Computed values

transition-state theory on HSE06-D3(BJ)//r2SCAN+rVV10 with a CCSD(T) cluster correction run on silicon (001)-2x1 passivated with hydrogen except at the sites involved, reaction GeCl3* + H* → GeCl2* + HCl(g) (elimination from an adsorbed fragment; the group's Cl leaves with the other site's H) at the two atoms of one dimer (Si-GeCl3 and Si-H), 2.36 nm² surface cell (remark: not checked against measurements; the products lie above the transition state; the saddle may be that of another motion) finished: log₁₀(k/s⁻¹) for barrier crossing at 400 °C = -8.3, log₁₀(k/s⁻¹) for barrier crossing at 600 °C = -3.1, log₁₀(k/s⁻¹) for barrier crossing at 800 °C = 0.1, log₁₀(k/s⁻¹) for barrier crossing at 1000 °C = 2.3
transition-state theory on HSE06-D3(BJ)//r2SCAN+rVV10 run on α-cristobalite SiO2(101) with 4.9 single silanols per nm², reaction O-H* + BF3 → O-BF2* + HF (first ligand exchange), 1.63 nm² cell (remark: r2SCAN+rVV10 missed its lab check on barriers) finished: common logarithm of the rate coefficient in s⁻¹ for reaction from the adsorbed state at T = 300 °C = 6.2, common logarithm of the rate coefficient in s⁻¹ for reaction from the adsorbed state at T = 400 °C = 7.1
transition-state theory on HSE06-D3(BJ)//r2SCAN+rVV10 run on 2×1-reconstructed Si(001) surface with its top layer of Ge, otherwise clean, reaction SbH* → Sb* + H* (decomposition of an adsorbed fragment; the group's H moves to a surface Ge atom that is bonded to its site) bridging neighbouring atoms of two dimers in one row (Ge and Ge), 2.36 nm² surface cell (remark: r2SCAN+rVV10 missed its lab check on barriers; a state with two lone dangling bonds may have a lower, spin-polarized form) finished: log₁₀(k/s⁻¹) for barrier crossing at 400 °C = 7.3, log₁₀(k/s⁻¹) for barrier crossing at 600 °C = 8.5, log₁₀(k/s⁻¹) for barrier crossing at 800 °C = 9.3, log₁₀(k/s⁻¹) for barrier crossing at 1000 °C = 9.9
transition-state theory on HSE06-D3(BJ)//r2SCAN+rVV10 run on β-phase Si₃N₄(0001) with surface group densities of 6.0 nm⁻² (NH₂) and 6.0 nm⁻² (NH), reaction N-H* + Ni(iPr-amd)2 → N-Ni(iPr-amd)* + HiPr-amd (first ligand exchange; iPr-amd = N,N'-diisopropylacetamidinato), surface cell area 1.50 nm² (remark: r2SCAN+rVV10 missed its lab check on barriers; a higher saddle may lie on the way; a spin crossing wasn't calculated; the products lie above the transition state) finished: log10 of the rate coefficient in s⁻¹ for crossing the barrier out of the adsorbed state at 100 °C = 7.6, log10 of the rate coefficient in s⁻¹ for crossing the barrier out of the adsorbed state at 200 °C = 8.7, log10 of the rate coefficient in s⁻¹ for crossing the barrier out of the adsorbed state at 300 °C = 9.5, log10 of the rate coefficient in s⁻¹ for crossing the barrier out of the adsorbed state at 400 °C = 10.1
transition-state theory on r2SCAN+rVV10 run on adsorbate-free Ge(001)-(2×1), reaction In (second layer) + Ge (top layer) → In (top layer) + Ge (second layer) (direct exchange between the top two layers; the two bonded atoms swap places directly, with no adatom or vacancy to help), surface cell area 2.56 nm² (remark: not checked against measurements; the reference surface relaxed to a lower form) finished: log10 of the rate constant in s⁻¹ at 300 °C = 5.7, log10 of the rate constant in s⁻¹ at 400 °C = 6.8, log10 of the rate constant in s⁻¹ at 500 °C = 7.6
transition-state theory on r2SCAN+rVV10 run on H/Ge(001)-(2×1), H-covered everywhere but the reaction site, reaction Si(SiH3)4(g) → Si(SiH3)3* + SiH3* (dissociative adsorption) at the two atoms of one dimer (bare Ge and bare Ge), surface cell area 2.56 nm² (remark: this method missed its lab check on barriers; a lower path may exist) finished: log10 of the rate coefficient in s⁻¹ for crossing the barrier out of the adsorbed state at 300 °C = 4.9, log10 of the rate coefficient in s⁻¹ for crossing the barrier out of the adsorbed state at 400 °C = 6.0, log10 of the rate coefficient in s⁻¹ for crossing the barrier out of the adsorbed state at 500 °C = 6.8
transition-state theory on HSE06-D3(BJ)//r2SCAN+rVV10 run on clean m-ZrO₂(-111), etch step *OH + *OH → *O + H2O(g) (H2O forming from OH and a neighbouring OH; once the site has reacted with 2 HF), surface unit cell of 1.33 nm² (remark: not checked against measurements; the initial surface may have a lower form; the products lie above the transition state) finished: log10 of the rate constant for crossing the barrier (in s⁻¹) at 25 °C = -13.2, log10 of the rate constant for crossing the barrier (in s⁻¹) at 250 °C = -1.8, log10 of the rate constant for crossing the barrier (in s⁻¹) at 600 °C = 4.3
transition-state theory on RPBE//r2SCAN+rVV10 run on Co(0001) with 1.2×10¹⁴ cm⁻² F adsorbed on the terrace, etch step *Co + *F → CoF(g) (the Co is an adatom, and takes F from the terrace), surface unit cell of 0.84 nm² (remark: not checked against measurements; the products lie above the transition state; this method's largest rise lies between other states) finished: log10 of the rate constant (s⁻¹) from an intermediate at 25 °C = 9.6, log10 of the rate constant (s⁻¹) from an intermediate at 250 °C = 11.0, log10 of the rate constant (s⁻¹) from an intermediate at 600 °C = 11.8
transition-state theory on RPBE//r2SCAN+rVV10 run on clean (10-10)-oriented InN surface, reaction Ga(C2H5)3(g) → Ga(C2H5)2* + C2H5* (dissociative adsorption; Ga(C2H5)2 goes to the N atom and C2H5 to the In atom) at two bonded surface atoms (bare In and bare N), surface cell area 1.61 nm² (remark: r2SCAN+rVV10 missed its lab check on barriers) finished: log10 of the rate coefficient in s⁻¹ for crossing the barrier out of the adsorbed state at 550 °C = 12.3, log10 of the rate coefficient in s⁻¹ for crossing the barrier out of the adsorbed state at 700 °C = 12.4
transition-state theory on r2SCAN+rVV10 run on hydroxylated α-Al₂O₃(0001) with 15.3 bridging OH per nm², reaction O-Ta(NtBu)(NEt2)2* + H2O → O-Ta(NtBu)(NEt2)(OH)* + HNEt2 (co-reactant's ligand exchange; following O-H* + Ta(NtBu)(NEt2)3 → O-Ta(NtBu)(NEt2)2* + HNEt2; the grafted Ta is bonded to one O and two OH of the surface), 1.37 nm² surface cell (remark: this method missed its lab check on barriers; a higher saddle may lie on the way; a lower path may exist) finished: common logarithm of the rate coefficient in s⁻¹ for reaction from the adsorbed state at T = 300 °C = 1.2, common logarithm of the rate coefficient in s⁻¹ for reaction from the adsorbed state at T = 400 °C = 2.9
transition-state theory on rev-vdW-DF2//r2SCAN+rVV10 run on clean GaN(10-10) surface with one substitutional magnesium atom at the nearest like top-layer site not directly bonded to the reacting site, reaction NH3(g) → NH2* + H* (dissociative adsorption; NH2 goes to the Ga atom and H to the N atom) at two bonded surface atoms (bare Ga and bare N), surface cell area 1.32 nm² (remark: r2SCAN+rVV10 missed its lab check on barriers; the adsorbed state is at another site) finished: log10 of the rate coefficient in s⁻¹ for crossing the barrier out of the adsorbed state at 700 °C = 9.2, log10 of the rate coefficient in s⁻¹ for crossing the barrier out of the adsorbed state at 900 °C = 9.9, log10 of the rate coefficient in s⁻¹ for crossing the barrier out of the adsorbed state at 1100 °C = 10.4
transition-state theory on RPBE//r2SCAN+rVV10 run on amorphous form of AlOF, ligand transfer F* + Ga(NMe2)3 → NMe2* + GaF(NMe2)2, which hands NMe2 to a top Al atom (originally bonded to 4 F and 2 O), surface unit cell of 1.39 nm² (remark: r2SCAN+rVV10 missed its lab check on barriers; a higher saddle may lie on the way; a lower path may exist; one site of one small amorphous model; the barrier may be largely the molecule's release from another site; the starting site has a lower form) finished: log10 of the unimolecular rate constant in s⁻¹ at 150 °C, adsorbed state to transition state = -25.3, log10 of the unimolecular rate constant in s⁻¹ at 250 °C, adsorbed state to transition state = -18.3, log10 of the unimolecular rate constant in s⁻¹ at 350 °C, adsorbed state to transition state = -13.5